DFT results

Au6AgAl2 [Fmmm] by PBEsol → volume per atom 16 Å^3/atom
trigonal Sn₄S₅Se₂Te [P3m1, No. 156], -1.5% [112̄0] uniaxial strain by r2SCAN+D3(BJ) → calculated electronic band gap 0.0 eV
monoclinic HfVO₄ [C2/m, No. 12] by optB88-vdW → maximum atom-resolved spin moment 0.939 μB
rhombohedral Mn₃Cr₅Fe₃Si₅ [R3m, No. 160], under biaxial strain of +3% in the (0001) plane, other dimensions fixed by r2SCAN+rVV10 (remark: doubtful) → spin polarization ratio near the Fermi energy 28.11 %, maximum atom-resolved spin moment 3.143 μB
orthorhombic ZrNbSiGe [Pmmm, No. 47], biaxially strained by +0.5% in the (100) plane by optB88-vdW → density of electronic states g(E) within roughly 0.2 eV on either side of the Fermi level 0.574 states/eV per atom, mean Fermi velocity ⟨v_F⟩ 5.321 10⁵ m/s
hexagonal YIr₂In [P6₃/mmc, No. 194] by MACE-MPA-0 (machine-learned potential) → ΔE_f -0.4 eV atom⁻¹
tetragonal AgInGa₅ [P4/mmm, No. 123], biaxially strained by +1.2% in the (110) plane by PET-OMat-S (machine-learned potential) (remark: doubtful: it relaxed to a cell whose proportions differ from the given one's by over 8%) → strain energy 0.934 meV per atom, average in-plane stress (tensile positive) 0.615 GPa
trigonal LaPtAlO₆ [P312, No. 149], under biaxial strain of -3% in the (101̄0) plane, other dimensions fixed by vdW-DF3-opt1 → density of electronic states g(E) within roughly 0.2 eV on either side of the Fermi level 0.841 states/eV per atom
orthorhombic Cd₃ZnS₃Se [Amm2, No. 38] by MACE-MPA-0+D3(BJ) (machine-learned potential) → minimum optical phonon frequency ω_min at the Γ point (imaginary modes negative) 28.58 cm-1
tetragonal Mg₂Co₂Pb [P4/mbm, No. 127] by r²SCAN (remark: doubtful) → ΔE_f 0.2 eV atom⁻¹
rhombohedral Mg₃VNi₄ [R3̄m, No. 166], -0.8% [112̄0] uniaxial strain by r²SCAN → volume per atom 13 Å^3/atom
hexagonal Ti₂PSb [P6₃/mmc, No. 194], +1% [112̄0] uniaxial strain by MVS → density of electronic states g(E) within roughly 0.2 eV on either side of the Fermi level 0.343 states/eV per atom
rhombohedral V₂Cr₃Ru [R3̄m, No. 166], with the lattice vectors of Ta₂Cr₃Ru by LDA → density of electronic states g(E) within roughly 0.2 eV on either side of the Fermi level 1.826 states/eV per atom, maximum atom-resolved spin moment 0.001 μB
ZrMnGe [I4/mmm] by SCAN → density of electronic states g(E) within roughly 0.2 eV on either side of the Fermi level 0.734 states/eV per atom, spin polarization ratio near the Fermi energy -31.62 %, maximum atom-resolved spin moment 2.664 μB
rhombohedral Mg₂GaBiO₆ [R3, No. 146] by PBEsol → harmonic mean of the directional hole effective masses 1.948 m₀, modulus of rigidity (Hill average) 79.42 GPa, VRH Young's modulus 203.5 GPa, elastic constant C11 276.0 GPa, elastic constant C12 113.5 GPa
Pb3Be2S5 [I4/mmm] by r²SCAN → m_e* 0.37 m₀